## glassy Ga2O3, O atom (neighbours Ga at 1.84 Å (which has 4 O), Ga at 1.86 Å (4 O), Ga at 1.98 Å (3 O); 2.16 Å from the defect) at an O vacancy (charge 0; the missing O was bonded to 3 Ga; nearest metals Ga at 1.4 Å, Ga at 1.6 Å, Ga at 2.3 Å, Ga at 3.1 Å and Ga at 3.6 Å), 1 eV broadening, energy scale calibrated to ZnO's measured peak
r2SCAN with half a core hole results
remark: such values missed their lab check; a learned potential made the glass
photon energy at which the O K-edge absorption cross section first reaches 0.25 Mb: 532.78 eV
O K-edge absorption centroid position in the 528–548 eV window: 539.16 eV
photon energy of the 1st of 3 absorption maxima at the oxygen K edge: 534.8 eV
energy of the 2nd of 3 maxima in the oxygen K-edge X-ray absorption spectrum: 538.1 eV
energy of the 3rd of 3 absorption maxima at the oxygen K edge: 542.4 eV

## tungstenite (WS2) (P63/mmc), defect pair of the H interstitial and a vacancy on the S sublattice, 2H polytype, at the measured lattice, charge -1, C3v symmetry, local vibrational mode: the highest of 2
RPBE results
remark: the ground state's spin is unsure
harmonic vibrational frequency: 1158 cm⁻¹